crystal & symmetry & method & shear modulus [GPa] & Young's modulus [GPa] & Poisson ratio & density [g/cm³] & hydrostatic bulk modulus [GPa] & universal anisotropy index & experiment \\
\hline
ZnMn$_3$Nb$_2$O$_9$ & No. 158 & r²SCAN+U & 53.4 & 143 & 0.34 & 5.37 & 151 & 0.48 & - \\
ZnCrSnF6 & Cc & r²SCAN+U & 10.9 & 28.5 & 0.31 & 4.19 & 24.4 & 2.2 & - \\
Ti$_3$B$_4$ & No. 71 & r2SCAN & 226 & 513 & 0.13 & 4.58 & 232 & 0.12 & density 4.56 g/cm³ (orthorhombic, theoretical (X-ray) density) \\
BaPtAgSb2 & P4/nmm & r²SCAN+rVV10 & 33.7 & 88.3 & 0.31 & 9.00 & 78.0 & 0.06 & - \\
Sc$_3$RhS$_6$ & No. 148 & r2SCAN & 47.9 & 119 & 0.24 & 3.61 & 76.2 & 0.15 & - \\
CuMg2Co3O8 & R3m & r²SCAN+U & 68.0 & 183 & 0.34 & 5.16 & 193 & 1.5 & - \\
Ba2CuIrO6 & I4/m & r2SCAN & 53.7 & 141 & 0.31 & 7.81 & 112 & 1.1 & - \\
Nb$_2$MoTe$_6$ & No. 12 & r²SCAN+rVV10 & 21.4 & 54.1 & 0.26 & 7.18 & 33.4 & 2.6 & - \\
MgGa$_2$SnO$_6$ & No. 146 & r2SCAN & 90.1 & 234 & 0.30 & 6.04 & 192 & 0.30 & - \\
C$_{10}$H$_{18}$O$_4$Sn$_2$ & No. 2 & r²SCAN+rVV10 & 6.8 & 17.5 & 0.28 & 2.15 & 11.5 & 10 & - \\
CoRuIr$_2$ & No. 123 & r2SCAN & 192 & 478 & 0.24 & 17 & 310 & 0.42 & - \\
MgPtCuAl & No. 216 & r2SCAN & 49.5 & 133 & 0.34 & 8.96 & 138 & 2.8 & - \\